Calculated properties

compound; symmetry; system; method; isotropic ¹³C hyperfine coupling a [MHz]; axial ¹³C hyperfine coupling b (A∥ = a + 2b) [MHz]; net spin on the atom (in its Voronoi cell) [electrons]
C; Fd-3m; substitutional Mg atom adjacent to a substitutional N atom, charge +1, spin 1, about C3v symmetry, nucleus: C with 4 C at 1.52 to 1.55 Å, 2.31 Å from the atom with the most spin, mean of 3 alike; DD-PBE0 on HSE06 geometries; 12.1; 2.51; 0.036
3C-SiC; F-43m; Mo-on-Si substitution, 3C polytype, charge 0, spin 1, about Td symmetry, nucleus: C with 4 Si at 1.89 Å, 3.62 Å from the atom with the most spin, mean of 12 alike; DD-PBE0 on HSE06 geometries; -0.15; 0.38; 0.001